Calculated properties

1. tetragonal Rb3ZrF7 in P4/mbm, no. 127: r²SCAN net magnetic moment μ 0.00 μ_B/atom
2. cubic ZrTc2Zn in Fm-3m, no. 225: GGA-PBEsol computed bandgap energy 0.00 eV
3. tetragonal Zr3Ir in I-42m, no. 121: r²SCAN, from the Fermi surface ⟨ωp⟩ 2.03 eV
4. monoclinic Nd2SbTe3 in P2_1/m, no. 11: r²SCAN+rVV10 transport spin polarisation Pt (negative for minority spin) 0.0 %, rms electron velocity at the Fermi level 12.75 10⁵ m/s, smallest principal plasma frequency 0.58 eV, product of bulk resistivity and electron mean free path 33.9 10⁻¹⁶ Ω m², resistivity times electron mean free path along the axis where the product is smallest 22.6 10⁻¹⁶ Ω m², maximum directional plasma frequency ωp,max 5.31 eV
5. tetragonal AgGaSiTe4 in I-4, no. 82: DD-RSH-CAM with spin-orbit coupling computed bandgap energy 1.62 eV
6. triclinic Ga3P3Se2S10 in P1, no. 1: r²SCAN+rVV10 ΔEf -0.49 eV/atom
7. orthorhombic Cu3NbSe2S2 in Cmm2, no. 35: DD-r²SCANH with spin-orbit coupling computed bandgap energy 2.48 eV
8. orthorhombic Cu2ZnSnSe4 in Pmm2, no. 25, temperature: 600, doping: 20: r²SCAN computed band gap with SOC (negative for band overlap) 0.00 eV
9. tetragonal K2InAlS4 in I-4, no. 82: r²SCAN net magnetic moment μ 0.00 μ_B/atom
10. Sc2Ni12P7 in P-6: r²SCAN density ρ 6.82 g/cm³, energy above the convex hull of competing phases -27 meV/atom, E_coh per atom 4.97 eV/atom, N(EF) 0.52 per eV per atom
11. orthorhombic NbMo5 in Cmmm, no. 65: r²SCAN density ρ 9.91 g/cm³, energy above the convex hull of competing phases 27 meV/atom, E_coh per atom 5.80 eV/atom, N(EF) 0.50 per eV per atom
12. tetragonal ThOSe in P4/nmm, no. 129: r²SCAN effective mass of electrons 0.50 m0
13. monoclinic NbOCl3·H2O in P2_1/m, no. 11: r²SCAN ΔEf -1.62 eV/atom
14. monoclinic Hf(CN2)2 in P2/m, no. 10: r²SCAN+D4 density ρ 4.01 g/cm³
15. orthorhombic KNb2O5 in Cmmm, no. 65: r²SCAN ΔEf -2.76 eV/atom
16. LuCdCCl in P-3m1: r²SCAN+D4 computed Kane energy EP of the lowest direct interband transition 0.22 eV, computed absorption onset relative to the band gap 0.15 eV
17. tetragonal NH4Hg2I3 in P-42m, no. 111: HSE06+D3 net magnetic moment μ 0.00 μ_B/atom
18. monoclinic Sr2MgCd2 in C2/m, no. 12: r²SCAN, from the optical spectrum conduction-electron plasma energy 4.18 eV
19. rhombohedral KHf4CN4 in R-3m, no. 166: time-dependent LDA TDDFT principal electron energy-loss peak position 23.2 eV
20. tetragonal RaZnSbP in P4/nmm, no. 129: r²SCAN+rVV10, for the best-conducting or the mean polarisation first plasmon energy Ep (best-conducting or mean polarisation) 11.56 eV
21. tetragonal LiCaN in P4_2/mmc, no. 131: r²SCAN density ρ 2.21 g/cm³, energy above the convex hull of competing phases 14 meV/atom, E_coh per atom 3.58 eV/atom
22. UO2(SeO3) in P21/m, temperature: 300: Boltzmann equation in PET-OMat, on a structure that the potential relaxed and DFT didn't phonon mean free path at 50% cumulative lattice thermal conductivity at 300 K (BTE, machine-learning potential) 9.7 nm
23. Ba2Ca2Sb2Te in P212121, temperature: 300: Boltzmann equation in PET-MAD, on a structure that the potential relaxed and DFT didn't mean lattice thermal conductivity κL at 300 K (BTE, machine learning potential) 0.66 W/(m K), maximum directional lattice thermal conductivity κ_lat at T = 300 K (BTE with MLIP force constants) 0.71 W/(m K), MLIP-BTE phonon thermal conductivity at 300 K, minimised over all directions 0.59 W/(m K), κL,max/κL,min at 300 K (MLIP, BTE) 1.21, mean phonon thermal conductivity κph at 300 K for isotopically pure material (Boltzmann transport, machine-learned force field) 0.66 W/(m K), MLIP-BTE average phonon linewidth normalized by frequency at 300 K 2.7 %
24. tetragonal Na2MgSnTe4 in I-4, no. 82: the Wannier-Mott model (on r²SCAN's masses and permittivity) Wannier-Mott exciton radius 13.9 Å, exciton binding energy in the hydrogenic Wannier model 0.092 eV